Calculated properties

MoTiS3 (P21/m, monoclinic) / DFT-r2SCAN / bulk modulus B: 95 GPa
BaY2O4 (Pnma) / DFT-r2SCAN / bulk modulus B: 125 GPa
TlIBr (I4/mmm, tetragonal) / r2SCAN+rVV10 / bulk modulus B: 15 GPa
Ca2LaRuO6 (Pc) / DFT-r2SCAN / bulk modulus B: 141 GPa
GeSi2O6 (C2, monoclinic) / DFT-r2SCAN / bulk modulus B: 42 GPa
NdKTe2 (R-3m, rhombohedral) / r2SCAN+rVV10 / bulk modulus B: 30 GPa
HgCu2SiTe2Se2 (C2, monoclinic) / r2SCAN+rVV10 / bulk modulus B: 62 GPa
Al4GeS7 (Pmn21, orthorhombic) / DFT-r2SCAN / bulk modulus B: 26 GPa